Computed values

When a neutral Mo vacancy (next to 3 S and 3 Te) in ordered MoSSe<sub>0.5</sub>Te<sub>0.5</sub> (No. 156) (24-atom cell) is calculated with PBE+D3(BJ), the average outward displacement of the defect's nearest neighbors is -0.069 Å and the maximum host-atom displacement is 0.154 Å.
When the (001) surface plane of MnP-type palladium monosilicide (6.1 Å film) is calculated with PET-OMAD-S (machine-learned potential), the surface formation energy is 1.66 J m⁻².
When the (11-20) surface plane of CuAu<sub>6</sub> (No. 166) (7.3 Å film) is calculated with DFT-r2SCAN (remark: doubtful), the near-Fermi-level density of states (DOS, window half-width ≈ 0.2 eV) is 0.305 states/eV per atom.
When the (001) surface plane of NbTa<sub>2</sub>Si<sub>6</sub> (No. 21) (13.2 Å film) is calculated with DFT-r2SCAN, the work function φ is 4.22 eV.
We ran DFT-PBEsol on NbHf<sub>3</sub>TiC<sub>5</sub> (No. 8) and found that its lattice parameter a is 5.533 Å, its b-axis length is 3.194 Å and its c is 13.14 Å.
When a sheet of Al2Ga2Te2SeS is calculated with revPBE+D3 (remark: doubtful), the ionization potential is 4.67 eV.
When Be6MnFeCo2Zn6 (I-42m) is calculated with DFT (LDA), the near-Fermi-level density of states (DOS, window half-width ≈ 0.4 eV) is 0.518 states/eV per atom, the spin polarization ratio near the Fermi energy is -3.17 %, the largest local magnetic moment (spin contribution) is 1.703 μ_B and the formation energy referenced to the P-4m2 phases of Be<sub>3</sub>MnCoZn<sub>3</sub> and Be<sub>3</sub>FeCoZn<sub>3</sub> is -0.817 meV per atom.
When a freestanding sheet of indium(I) iodide (No. 63) (1 layer) is calculated with DFT (LDA), the ionization potential is 5.15 eV.
When the (110) surface plane of Ni<sub>2</sub>Co<sub>3</sub>Ru (No. 47) (6.1 Å film) is calculated with DFT-r2SCAN, the net spin moment is 1.38 Bohr magnetons per atom.
When TiSi<sub>3</sub>O<sub>8</sub> (No. 71) is calculated with DFT-PBEsol, the average high-frequency dielectric constant is 4.583 and the long-wavelength index of refraction (isotropic average) is 2.141.
When the (100) surface plane of NiPdGe<sub>2</sub> (No. 31) (3.5 Å film) is calculated with DFT-r2SCAN, the work function φ is 4.98 eV.
When the (100) surface plane of ordered HgSe<sub>0.4</sub>Te<sub>0.6</sub> (No. 5) (20.5 Å film) is calculated with PET-OMat-S+D3(BJ) (machine-learned potential), the surface formation energy is 0.37 J m⁻².
We ran DFT-PBEsol on ZrHf<sub>2</sub>CN<sub>2</sub> (No. 44) and found that its lattice parameter a is 3.220 Å, its b-axis length is 4.548 Å, its c is 9.667 Å, its density ρ is 11.45 g cm⁻³, its average nearest-neighbor distance is 2.253 Å and its shortest interatomic distance is 2.243 Å.
We ran DFT-r2SCAN on the (100) surface plane of tetragonal tungsten(VI) oxide (No. 130) (7.9 Å film) and found that its ionization potential is 8.94 eV.
When Sn<sub>2</sub>Ag<sub>3</sub>Ni<sub>3</sub> (No. 115) is calculated with DFT-PBE, the near-Fermi-level density of states (DOS, window half-width ≈ 0.4 eV) is 0.542 states/eV per atom, the VRH shear modulus G is 24.56 GPa, the Young's modulus (Voigt–Reuss–Hill average) is 68.83 GPa, the elastic stiffness c11 is 164.8 GPa, the elastic stiffness c12 is 72.31 GPa and the elastic stiffness c13 is 112.8 GPa.
We ran MS2 on Hf2ZrTi2N5 (Imm2) and found that its near-Fermi-level density of states (DOS, window half-width ≈ 0.4 eV) is 0.387 states/eV per atom.